Task: estimate the PBE+D3 result for Si substituting for In in CuPt-ordered InAlP2 (R3m) (1 in 7) (remark: doubtful: it includes the strain energy of another functional's geometry).
Answer: substitution energy E$_{sub}$ 0.69 eV

Q: What does r2SCAN+D3(BJ) give for lanthanum incorporated on the magnesium sublattice ($\mathrm{La_{Mg}}$) in MgZn$_2$O$_3$ (Pmm2) (substitution level 1/8)?
A: The substitution energy E$_{sub}$ is 0.13 eV.

Q: What does MACE-MPA-0 (machine-learned potential) give for zinc incorporated on the gallium sublattice ($\mathrm{Zn_{Ga}}$) in Sc$_2$GaN$_3$ (I4/mmm) (substitution level 1/5)?
A: The substitution energy E$_{sub}$ is 0.41 eV.

Q: What does PET-OMAD-S (machine-learned potential) give for phosphorus incorporated on the germanium sublattice ($\mathrm{P_{Ge}}$) (site 10 of 11) in SnGe$_{11}$ (P3m1) (substitution level 1/44)?
A: The substitution energy E$_{sub}$ is 0.41 eV.

Q: What does PBE+D3(BJ) give for arsenic incorporated on the carbon sublattice ($\mathrm{As_{C}}$) (next to 3 Si) in ordered Ge$_{0.5}$Si$_{0.5}$C (P3m1) (substitution level 1/18) (remark: doubtful)?
A: The substitution energy E$_{sub}$ is 1.62 eV.

Q: What does PBE+D3(BJ) give for antimony incorporated on the tellurium sublattice ($\mathrm{Sb_{Te}}$) (site 2 of 2) in W$_3$MoSe$_6$Te$_2$ (P3m1) (substitution level 1/8)?
A: The substitution energy E$_{sub}$ is 1.05 eV.

Q: What does DFT-PBEsol give for Ga substituting for Ge in Co4GeSi3 (R3) (1 in 4)?
A: The substitution energy E$_{sub}$ is -0.09 eV.

Q: What does DFT-r2SCAN give for Br substituting for O (site 6 of 6) in MgZnO2 (P3m1) (1 in 18) (remark: doubtful: it includes the strain energy of another functional's geometry)?
A: The substitution energy E$_{sub}$ is 3.75 eV.

Task: estimate the revTPSS result for zirconium incorporated on the titanium sublattice ($\mathrm{Zr_{Ti}}$) in TiMo$_3$Al$_3$ (R3) (substitution level 1/5) (remark: doubtful: it includes the strain energy of another functional's geometry).
Answer: substitution energy E$_{sub}$ 0.54 eV

Q: What does DFT-PBEsol give for indium incorporated on the titanium sublattice ($\mathrm{In_{Ti}}$) in Mg$_2$TiSiO$_6$ (R3) (substitution level 1/4) (remark: doubtful)?
A: The substitution energy E$_{sub}$ is 6.99 eV.

Task: estimate the DFT (LDA) result for phosphorus incorporated on the sulfur sublattice ($\mathrm{P_{S}}$) (site 1 of 6) in ordered Hg$_{0.5}$Zn$_{0.5}$S (P3m1) (substitution level 1/18) (remark: doubtful: it includes the strain energy of another functional's geometry).
Answer: substitution energy E$_{sub}$ 1.60 eV

Q: What does DFT-PBEsol give for lead incorporated on the titanium sublattice ($\mathrm{Pb_{Ti}}$) (site 2 of 2) in ordered Hf$_{0.25}$Ti$_{0.75}$N (R$\bar{3}$m) (substitution level 1/12)?
A: The substitution energy E$_{sub}$ is 9.03 eV.